DFT results

- Ga27AsN26 [I-4m2]: DFT-r2SCAN net magnetization 0.00 μB per atom
- PbSc7In7SnF48 [P1, no. 1]: r2SCAN0 net magnetization 0.00 μB per atom
- TaZnGa2 [I-4m2, no. 119]: DFT-r2SCAN net magnetization 0.00 μB per atom
- Zr3Zn3O [Fd-3m]: DFT-r2SCAN net magnetization 0.05 μB per atom
- BaScO3 [Pm-3m, no. 221]: DFT-r2SCAN net magnetization 0.20 μB per atom
- Bi3TiF13 [P6_3/mcm, no. 193]: DFT-r2SCAN net magnetization 0.00 μB per atom
- KAgGeF6 [P312, no. 149]: DFT-HSE06 net magnetization 0.00 μB per atom
- AlTa52Se27 [I4, no. 79]: r2SCAN+D4 net magnetization 0.00 μB per atom
- MgNi4Sb2 [I4/mcm, no. 140]: DFT-r2SCAN net magnetization 0.00 μB per atom
- Hf3Te2 [I4/mmm, no. 139]: optB86b-vdW net magnetization 0.00 μB per atom
- Cs2Sc4O7 [P2_1/c, no. 14]: DFT-r2SCAN net magnetization 0.00 μB per atom
- α-BiBO [C2, no. 5]: DFT-HSE06 net magnetization 0.00 μB per atom
- Mn2Rh3AgIn2 [Pmmn, no. 59]: DFT-r2SCAN net magnetization 1.14 μB per atom
- Bi4Sb3Cl21 [R3, no. 146]: r2SCAN+rVV10 net magnetization 0.00 μB per atom
- Sr13Ca27Al2P28 [P3, no. 143]: LAK net magnetization 0.00 μB per atom
- LiTiVO4 [Imma, no. 74]: DFT-r2SCAN net magnetization 0.00 μB per atom
- HgGaO2 [C2/m]: DFT-r2SCAN net magnetization 0.00 μB per atom
- Cd2ZnSe3 [Imm2, no. 44]: DFT-HSE06 net magnetization 0.00 μB per atom
- K3Ba2TaO6 [C2/m, no. 12]: r2SCAN+rVV10 net magnetization 0.00 μB per atom
- MgAlSbTe [Pc, no. 7]: r2SCAN+rVV10 net magnetization 0.00 μB per atom
- K3NaCu4Se4 [Pmm2]: optB86b-vdW net magnetization 0.00 μB per atom
- La6RhIr2 [C2/c, no. 15]: DFT-r2SCAN net magnetization 0.00 μB per atom
- MnSnSb2 [I-42d, no. 122]: r2SCAN+rVV10 net magnetization 0.00 μB per atom
- Cs3ErAs2 [Pccm, no. 49]: DFT-r2SCAN (remark: 4f moments left out) net magnetization 0.00 μB per atom
- Th4MnFe3Si4 [P-42m, no. 111]: DFT-r2SCAN net magnetization 0.04 μB per atom
- InSb31O48 [P1, no. 1]: r2SCANh net magnetization 0.00 μB per atom
- LaI2Cl [I4/m, no. 87]: DFT-r2SCAN net magnetization 0.00 μB per atom
- tantalum(IV) selenide (TaSe2) [P-62c, no. 190]: r2SCAN+D4 (remark: the magnetic order is undecided) net magnetization 0.26 μB per atom
- Ba2RuSn3 [P-62m]: DFT-r2SCAN net magnetization 0.00 μB per atom
- HfSi2N4 [P-3m1]: DFT-r2SCAN net magnetization 0.00 μB per atom
- K2ZnB2O5 [C2/c, no. 15]: DFT-r2SCAN net magnetization 0.00 μB per atom
- BaGa [Cmcm, no. 63]: r2SCAN+rVV10 (remark: the magnetic order is undecided) net magnetization 0.21 μB per atom